Simulation summary

* Ta2W2Se7Te (space group P3m1), I substituting for Se (site 5 of 7), 1 in 21: optB88-vdW (remark: doubtful: it includes the strain energy of another functional's geometry) substitution energy 1.24 eV
* Al1 Cu1 Ni1 (space group P3m1), Al(Ni)^{0}, 27-atom cell, from the pure elements: GGA-PBE defect formation energy -0.46 eV
* ordered Mg0.25Cd0.75S0.25Se0.75 (11-20) surface (space group R3m), 6.4 Å film: GGA-PBEsol electron affinity 4.00 eV
* Cu2 S2 Se2 W1 (space group Fmm2), two-dimensional (2D) nanosheet, 1 layer: rev-vdW-DF2 (remark: doubtful: differences from other cells or methods may come from unequal k-meshes, smearings or other settings) mean electron mass 1.17 electron masses
* RbO3Cl (space group R3m), (11-20) surface, 12.1 Å film: GGA-PBE electron affinity 1.11 eV
* Sr2CuO3 (space group Immm), (001) surface, 18.8 Å film: GGA-PBEsol mean distance to the nearest neighbour 2.121 Å, distance between the film's outermost nuclei 16.35 Å, shortest distance between two atoms 1.919 Å
* In3Ga2P2As3 (space group Imm2): GGA-PBEsol volume 24.7 Å³ per atom
* Al2 Co1 Ni1 (space group P4/mmm), Ga(Co), 1 in 8: GGA-PBEsol lattice constant a 2.868 Å, lattice constant c 5.707 Å, mean distance from the doped site to its 8 nearest neighbours 2.557 Å, change in volume per atom 2.019 %
* ordered Zr0.5Ti0.5N (space group R-3m): GGA-PBEsol volume 10.6 Å³ per atom
* ordered ScAl0.5Ga0.5O3 (space group R3): GGA-PBE energy of mixing from ScAlO3 and ScGaO3 in the R3c structure 4.606 meV/atom
* GaAl5P2As4 (space group Cm), (010) surface, 12.0 Å film: RPBE electron affinity 4.01 eV
* ordered MoS1.5Se0.5 (space group P-3m1), P(S) (site 1 of 3), 1 in 18: GGA-PBE (remark: doubtful) net spin moment of the cell 0.087 μB, largest spin moment on one atom 0.012 μB